With LAK with a full core hole on r2SCAN geometries, we obtain for an O atom (neighbours Ga at 1.82 Å (which has 4 O), In at 2.11 Å (5 O), Zn at 2.18 Å (4 O), In at 2.22 Å (6 O); 1.58 Å from the defect) at an O vacancy (charge +2; the missing O was bonded to 1 In, 2 Ga and 1 Zn; nearest metals Zn at 2.0 Å, In at 2.1 Å, Ga at 2.2 Å, Ga at 2.3 Å and In at 3.7 Å) in amorphous In-Ga-Zn oxide (In:Ga:Zn = 3:1:2) (remark: such values missed their lab check; a learned potential made the glass; includes a lasting rearrangement of the glass) a change in oxygen K-edge X-ray absorption onset energy from that of the same atom without the defect of -0.38 eV and a shift in the center of gravity of the O K-edge absorption relative to the same atom without the defect of -0.07 eV.
Calculations on the gas-phase reaction [La(NH2)3]2 → 2 La(NH2)3 with r2SCAN-D4//PBE0-D3(BJ) (remark: not checked against measurements) yield a ΔH_diss at 298 K of 216.7 kJ mol⁻¹.
With PBE0-D3(BJ) on r2SCAN+rVV10 geometries, we obtain for the reaction Si-N + HF → Si-F + H-N of one molecule with one Si-N bond in amorphous silicon nitride with 20 at.% incorporated H (SiN:H, simulated as Si₄₄N₆₂H₂₆) (one typical site with d(Si–N) = 1.76 Å, CN(attacked Si) = 4 N, CN(leaving N) = 1 H + 2 Si, angles at N = 103° and 121° to this bond) (remark: the same calculation in r2SCAN+rVV10 missed its lab check on reaction energies; the glass is a bond-switching model; the attacked bond doesn't fully break) a net reaction energy E_rxn (reference: molecule in vacuum and empty glass matrix, negative values favorable) of 0.17 eV.
With ωB97M-V/SMD//B3LYP-D4, we obtain for the first transition state in the aqueous oxidation of the Si-Ge bond of SiH(GeH3)(SiH3)-GeH3 (a cluster model of SiGe) by HO2⁻ (3 further explicit waters, etchant at 1 mol/L, multistep oxidation; at this point: Si-O forms) a Wiberg bond index of the Si–Ge bond to the leaving group of 0.97, a net atomic charge of the silicon centre from intrinsic atomic orbitals of 0.21 e, a charge of the departing Ge atom in the intrinsic atomic orbital basis of 0.23 e and a WBI of the forming Si–O bond of 0.18.